{"formula": "LiGaAl2As2Se2", "sg": "P-4m2", "xc": "r2SCAN+rVV10", "density [g/cm³]": 4.01, "energy above competing phases [meV/atom]": 16, "cohesive energy [eV/atom]": 3.83}
{"formula": "Pr2AlO3N", "sg": "I4mm, #107", "xc": "DFT (r2SCAN)", "density [g/cm³]": 6.97, "energy above competing phases [meV/atom]": 15}
{"formula": "CsAg intermetallic", "sg": "P2_13, #198", "xc": "DFT (r2SCAN)", "density [g/cm³]": 4.38, "cohesive energy [eV/atom]": 1.60}
{"formula": "gadolinium chromium oxide (Gd2Cr3O12)", "sg": "C2/c, #15", "xc": "DFT (r2SCAN)", "density [g/cm³]": 4.96, "energy above competing phases [meV/atom]": 31, "cohesive energy [eV/atom]": 5.52}
{"formula": "Cd2Si2SbAs3", "sg": "C2, #5", "xc": "r2SCAN+rVV10", "density [g/cm³]": 5.18, "energy above competing phases [meV/atom]": 35, "cohesive energy [eV/atom]": 3.15}
{"formula": "MgIn2Sb2Te", "sg": "Cmc2_1, #36", "xc": "r2SCAN+rVV10", "density [g/cm³]": 5.02, "energy above competing phases [meV/atom]": 74, "cohesive energy [eV/atom]": 2.94}
{"formula": "RbAgZrSeS2", "sg": "P2_1/m, #11", "xc": "DFT (r2SCAN)", "density [g/cm³]": 4.62, "energy above competing phases [meV/atom]": -19, "cohesive energy [eV/atom]": 4.33}
{"formula": "strontium scandium hafnium nitride (SrSc2Hf2N5)", "sg": "C2/m, #12", "xc": "DFT (r2SCAN)", "density [g/cm³]": 7.98, "energy above competing phases [meV/atom]": 93, "cohesive energy [eV/atom]": 6.52, "states at Fermi level [per eV per atom]": 0.15}